{"compound": "Bi2VO4", "space_group": "P-1", "method": "r²SCAN+U+rVV10", "magnetic moment [μB/atom]": 0.00}
{"compound": "Sc2SbTe5", "space_group": "#156", "method": "r²SCAN+rVV10", "magnetic moment [μB/atom]": 0.00}
{"compound": "MoSi2", "space_group": "#70", "method": "DFT (r2SCAN)", "magnetic moment [μB/atom]": 0.00}
{"compound": "PtBaAs2O5", "space_group": "#62", "method": "DFT (r2SCAN)", "magnetic moment [μB/atom]": 0.00}